First-principles data

formula  space group  method  energy above the hull (EAH) [meV atom⁻¹]  E_coh [eV/atom]  density ρ [g cm⁻³]  SOC-corrected formation energy [eV/atom]
BaCaMgBi₂  Cmc2₁, no. 36  r2SCAN+rVV10  0.0  3.28  5.95  -0.988